Calculated properties

orthorhombic La₃Cu [Cmcm]; DFT-r2SCAN; electronic density of states near the Fermi level (within about 0.2 eV) 1.096 states/eV per atom
monoclinic Hf₂ZrTiN₄ [C2/m], biaxially strained by -3% in the (100) plane; SCAN; electronic density of states near the Fermi level (within about 0.2 eV) 0.333 states/eV per atom
rhombohedral Sc₃C₂ [R3̄m], under 5 GPa; DFT-PBEsol; electronic density of states near the Fermi level (within about 0.2 eV) 0.421 states/eV per atom
antiperovskite Y₃SnC; DFT-HSE06; electronic density of states near the Fermi level (within about 0.2 eV) 0.364 states/eV per atom